Formula	Symmetry	Case	Theory	Remark	Result
baddeleyite (ZrO2)	-	Y_Zr-Y_Zr	PBE0	-	trap level Et − Ev (2-/0) 1.52 eV
BaTe4O9	C2/c	Ba_i defect	r2SCAN with HSE06 band edges	further charges may be stable	trap level Et − Ev (1+/2+) 2.54 eV; trap depth Ec − Et (1+/2+) 1.75 eV
Ca3Ni4In4(211) surface	I-43m	top layer CaNiIn, then 2 Ni	r²SCAN	-	WF 3.26 eV
HfO2	-	Y migration by the vacancy mechanism, monoclinic, on Hf's site, paired with a vacancy of Hf, charge -5	RPA+ on HSE06's orbitals	The guest and the vacancy have formal charges of one sign, so they may repel, and be kept together only by the definition; this method missed its lab check	Em along [0 0 1] 2.63 eV
LiNbO3-type MgTiO3	-	Nb_Ti defect	r2SCAN with HSE06 band edges	-	trap level Et − Ev (0/1+) 4.35 eV; donor ionization energy (0/1+) 0.76 eV
PaP2	P4/nmm	-	r²SCAN	-	density of states at the Fermi level with spin-orbit coupling 0.58 per eV per atom
LaPtSn3(001) surface	Cmmm	top layer PtSn2, then LaSn	r²SCAN	-	WF 4.69 eV
Li5La5Si4N12	P-4b2	Cr_Li defect, direct coordinates 0 0.5 0, Wyckoff symbol 2c	r2SCAN with HSE06 band edges	-	trap level Et − Ev (4+/5+) 0.03 eV; trap depth Ec − Et (4+/5+) 3.51 eV; trap level Et − Ev (3+/4+) 0.30 eV; trap depth Ec − Et (3+/4+) 3.24 eV; trap level Et − Ev (2+/3+) 1.23 eV; trap depth Ec − Et (2+/3+) 2.31 eV